Simulation summary

crystal & symmetry & case & theory & remark & result & measured \\
\hline
orthorhombic yttrium aluminum silicide YAlSi & Cmcm & (100)-oriented surface, 8.0-Å-thick slab & MACE-MPA-0 (machine-learned potential) & - & specific surface energy 1.23 J m-2 & - \\
tetragonal BVS4 & I-4 & (100)-oriented surface, 5.1-Å-thick slab & PBE & doubtful: it includes the strain energy of another functional's geometry & specific surface energy -0.08 J m-2 & - \\
PbMg2IBr5 & Pm & - & PBE+D3(BJ) & doubtful & electron effective mass 1.32 m0 & - \\
MnP-type NiSi & - & (110)-oriented surface, 8.4-Å-thick slab & PBE & - & average nearest-neighbor distance 2.235 Å; vertical distance between the film's topmost and bottommost nuclei 7.406 Å; separation of the closest pair of atoms 2.156 Å & - \\
cubic Li-Cd-Pt-Sn compound LiCdPtSn & F-43m & - & WC & - & N(E) within ~0.2 eV of E_F 0.243 states/eV per atom; mean Fermi speed 10.53 10⁵ m/s & - \\
cubic cadmium oxide CdO & F-43m & (110)-oriented surface, 10.7-Å-thick slab & r2SCAN+D3(BJ) & doubtful: it includes the strain energy of another functional's geometry & specific surface energy 1.06 J m-2 & CdO (Fm-3m): mean surface energy 0.5 J/m² (rough surface enthalpy from heat of dissolution of powder, heat of solution calorimetry) \\
orthorhombic TiSiGe & F222 & - & PBEsol & - & N(E) within ~0.2 eV of E_F 0.364 states/eV per atom & - \\
monoclinic SnSi5Ge5C & Pm & - & GFN1-xTB (tight binding) & - & N(E) within ~0.4 eV of E_F 0.134 states/eV per atom; enthalpy of mixing ΔH_mix from the Pm end members SnSi5Ge6 and SnSi5C6 78.22 meV atom⁻¹ & - \\
high-temperature clinoenstatite (MgSiO3) & C2/c & (001) surface, 4.9 Å film & HSE06@PBE & - & theoretical energy band gap 5.11 eV & bulk MgSiO3 (enstatite, Pbca): band gap 8.8 eV (300 K, normal-incidence specular reflectance) \\
Ge7Si5 & P1 & neutral Ge vacancy (next to 2 Ge and 2 Si), 36-atom cell, Ge-rich & LDA & doubtful: it includes the strain energy of another functional's geometry & ΔE_f 3.25 eV & - \\
scandium selenide ScSe & - & thin (001)-oriented layer, thickness ≈ 8 Å, In substituted for the outermost Sc & PBE & - & N(E) within ~0.2 eV of E_F 0.812 states/eV per atom & - \\
HfCoSi & F-43m & Ta substituting for Hf, 1 in 8 & PBEsol & - & ΔE_sub -0.13 eV & - \\
trigonal GaIn2PAs2 & P3m1 & (11-20)-oriented surface, 8.3-Å-thick slab & PBEsol & - & electron affinity (EA) 3.95 eV & - \\
tetragonal barium lead titanium oxide Ba2PbTiO6 & P4mm & neutral titanium-site vacancy, supercell of 40 atoms & PBE & - & average outward displacement of the defect's nearest neighbors 0.150 Å; maximum host-atom displacement 0.237 Å & - \\
Si3H & - & neutral hydrogen-site vacancy in a sheet, supercell of 32 atoms & vdW-DF2 & doubtful & ionization energy 5.07 eV & - \\
O3-type CrNaS2 & R-3m & (11-20)-oriented surface, 5.3-Å-thick slab & r2SCAN+rVV10 & - & electron affinity (EA) 3.96 eV & - \\
ScTaPd2Sn2 & R3m & - & MACE-MPA-0 (machine-learned potential) & - & bulk elastic modulus 120 GPa & - \\
CdGeP2 chalcopyrite & - & - & PBE & doubtful: it includes the strain energy of another functional's geometry & formation energy from the elements -0.12 eV per atom & formation enthalpy -97.2 kJ/mol \\
monoclinic Al4GaAs3Sb2 & Cm & tin-on-antimony substitution (site 1 of 2), substituted fraction x = 1/6 & PBEsol & - & ΔE_sub 1.01 eV & - \\
monoclinic In3AlBP5 & Cm & - & SevenNet-0 (machine-learned potential) & - & bulk elastic modulus 71 GPa & - \\
cubic Fe-Co compound Fe5Co3 & Im-3m & nickel-on-cobalt substitution, substituted fraction x = 1/12 & AM05 & doubtful: it includes the strain energy of another functional's geometry & ΔE_sub 0.31 eV & - \\
MgBrI & - & sulfur-on-iodine substitution in a sheet, substituted fraction x = 1/12 & PBEsol & - & a 3.929 Å; thickness excluding van der Waals radii 3.361 Å; mean dopant–neighbour distance over the 3 closest atoms 2.432 Å; relative variation of the area per atom -2.713 % & - \\
rhombohedral magnesium zinc oxide Mg2Zn5O7 & R3m & - & r2SCAN & - & a 3.223 Å; lattice constant c 55.16 Å & - \\
CoAsS & P213 & - & MS2 & - & theoretical energy band gap 1.34 eV & CoAsS (cobaltite, Pca21): band gap 0.75 eV (298 K) \\